First-principles data

Task: estimate the DFT (r2SCAN) result for HfZrTa2O9 (Pm, no. 6).
Answer: magnetic moment per atom 0.00 μ_B/atom